Simulation summary

Q: What does GGA-PBE give for the (010) surface plane of AlBN2 (Pmc21) (5.0 Å film) (remark: doubtful: it includes the strain energy of another functional's geometry)?
A: The surface energy per unit area is 2.62 J/m2.

Q: What does GGA-PBEsol give for the (11-20) surface of TiO2 (P6222) (9.5 Å film)?
A: The surface energy per unit area is 0.65 J/m2.
Measurements on TiO2 (rutile, P42/mnm) find a mean surface energy of 2.2 J/m² (anhydrous surface).

Task: estimate the r²SCAN result for the (100) surface of Ta2Si (I4/mcm) (9.2 Å film) (remark: doubtful: it includes the strain energy of another functional's geometry).
Answer: surface energy per unit area 3.36 J/m2

Q: What does LDA give for the (101) surface plane of white tin (Sn) (11.3 Å film)?
A: The surface energy per unit area is 0.55 J/m2.
As measured, Sn (I41/amd) has a mean surface energy of 0.685 J/m² (solid-vapour, at the melting point).

Q: What does PET-OMAD-S (machine-learned potential) give for the (11-20) surface plane of ordered Ta0.5Nb0.5N (P-6m2) (4.5 Å film)?
A: The surface energy per unit area is 2.51 J/m2.

Q: What does GGA-PBEsol give for the (10-10) surface plane of PdNiSi (P-62m) (10.6 Å film)?
A: The surface energy per unit area is 2.05 J/m2.

Task: estimate the GGA-PBE result for the (100) surface plane of ordered Ta0.4Nb0.6N (C2) (15.5 Å film).
Answer: surface energy per unit area 3.01 J/m2

Q: What does GGA-PBE give for the (100) surface plane of Hf3Ge2 (P4/mbm) (7.2 Å film)?
A: The surface energy per unit area is 2.11 J/m2.

Task: estimate the MACE-MPA-0 (machine-learned potential) result for the (100) surface plane of ordered Mg0.6Zn0.4O (C2/m) (8.6 Å film).
Answer: surface energy per unit area 2.15 J/m2

Q: What does SevenNet-l3i5 (machine-learned potential) give for the (010) surface of WP2 (Cmc21) (22.2 Å film)?
A: The surface energy per unit area is 0.79 J/m2.

Task: estimate the MACE-MPA-0 (machine-learned potential) result for the (010) surface plane of Ga2AlNAs2 (Imm2) (7.7 Å film).
Answer: surface energy per unit area 0.42 J/m2

Task: estimate the GGA-PBEsol result for the (10-11) surface plane of ThCu2 (P6/mmm) (10.1 Å film).
Answer: surface energy per unit area 1.35 J/m2

Task: estimate the PBE+D3(BJ) result for the (100) surface of Cs3BrI2 (Cmmm) (15.7 Å film) (remark: doubtful: it includes the strain energy of another functional's geometry).
Answer: surface energy per unit area 0.23 J/m2

Q: What does LDA give for the (0001) surface plane of Mn3Sn (P63/mmc) (6.5 Å film) (remark: doubtful: it includes the strain energy of another functional's geometry)?
A: The surface energy per unit area is 1.93 J/m2.

Q: What does GGA-PBEsol give for the (001) surface plane of FeB (Pnma) (7.9 Å film)?
A: The surface energy per unit area is 3.35 J/m2.

Q: What does GGA-PBEsol give for the (11-20) surface plane of CdZn2S2Se (P3m1) (3.9 Å film)?
A: The surface energy per unit area is 0.29 J/m2.

Q: What does GGA-PBEsol give for the (100) surface of MgHg3ZnTe5 (Imm2) (4.5 Å film)?
A: The surface energy per unit area is 0.20 J/m2.

Q: What does LDA give for the (100) surface of CaBe2Ge2 (P4/nmm) (6.0 Å film) (remark: doubtful: it includes the strain energy of another functional's geometry)?
A: The surface energy per unit area is 1.20 J/m2.

Q: What does GGA-PBE give for the (001) surface plane of Pt3Au (C2/c) (6.9 Å film)?
A: The surface energy per unit area is 1.58 J/m2.

Task: estimate the GGA-PBEsol result for the (100) surface of WRuO4 (Cmmm) (10.1 Å film).
Answer: surface energy per unit area 1.71 J/m2

Task: estimate the SevenNet-l3i5 (machine-learned potential) result for the (010) surface plane of ordered ZnS0.25Se0.25Te0.5 (Cm) (4.2 Å film).
Answer: surface energy per unit area 0.19 J/m2

Task: estimate the GGA-PBEsol result for the (001) surface of Ru3Ga4 (C2/m) (9.6 Å film).
Answer: surface energy per unit area 1.62 J/m2

Task: estimate the GGA-PBE result for the (001) surface of W3Ge2Si4 (C2/m) (9.0 Å film) (remark: doubtful: it includes the strain energy of another functional's geometry).
Answer: surface energy per unit area 2.60 J/m2

Task: estimate the PET-OMat-S (machine-learned potential) result for the (110) surface plane of OsRuB4 (Pmm2) (4.9 Å film).
Answer: surface energy per unit area 1.85 J/m2

Q: What does LDA give for the (110) surface plane of rocksalt ScSb (Fm-3m) (10.2 Å film)?
A: The surface energy per unit area is 1.31 J/m2.

Task: estimate the RPBE+D3 result for the (001) surface plane of CuAl4 (Immm) (14.0 Å film) (remark: doubtful: it includes the strain energy of another functional's geometry).
Answer: surface energy per unit area 1.19 J/m2

Q: What does PBE+D3(BJ) give for the (100) surface plane of AgAl3 (C2/m) (9.6 Å film) (remark: doubtful: it includes the strain energy of another functional's geometry)?
A: The surface energy per unit area is 1.03 J/m2.

Q: What does SevenNet-0 (machine-learned potential) give for the (001) surface of NaTmO2 (I41/amd) (7.7 Å film)?
A: The surface energy per unit area is 0.77 J/m2.

Q: What does rVV10 give for the (001) surface of AlCu (C2/m) (4.3 Å film) (remark: doubtful: it includes the strain energy of another functional's geometry)?
A: The surface energy per unit area is 1.26 J/m2.

Q: What does GGA-PBE give for the (001) surface plane of CoNi2Si6 (Immm) (11.4 Å film) (remark: doubtful: it includes the strain energy of another functional's geometry)?
A: The surface energy per unit area is 1.29 J/m2.

Q: What does PBE+D3(BJ) give for the (11-20) surface plane of ordered In0.5Ga0.5As (P3m1) (8.4 Å film) (remark: doubtful: it includes the strain energy of another functional's geometry)?
A: The surface energy per unit area is 0.58 J/m2.

Q: What does GGA-PBEsol give for the (10-10) surface plane of C14 MgZn2 (13.4 Å film)?
A: The surface energy per unit area is 0.91 J/m2.